Simulation summary

Q: What does r2SCAN+U give for Tl2Ba2CaCu2O8 (I4/mmm)?
A: The E_form is -1.77 eV per atom.

Q: What does r2SCAN+rVV10 give for CaBr2·H2O (Pnma)?
A: The electron DOS effective mass is 0.82 m_e, the conduction-band effective DOS at 300 K is 1.9e+19 cm⁻³, the energy difference between the first and second conduction bands is 0.06 eV, the mh* is 2.0 m_e, the hole DOS mass mdh is 2.9 m_e and the effective density of states for holes at T = 300 K is 1.2e+20 cm⁻³.